| formula | case | method | remark | indium 3d5/2 core-electron binding energy shift (ΔCEBE) from the same level in the substrate [eV] |
|---|---|---|---|---|
| amorphous InGaZnO₄ with 6.9 OH groups/nm² | surface In atom (bonded to 4 O, and to F of the adsorbate; 1.4 Å below the adsorbate-free surface's top heavy atom) beside intact adsorbed SiF4, surface coverage 0.86 nm⁻² | PBEsol ΔSCF on r²SCAN+rVV10 geometries | its lab check passed, but had no case like this; one small patch, and a learned potential made the glass; the surface is metastable, as it has a lower form; a bond of the surface opens | 1.05 |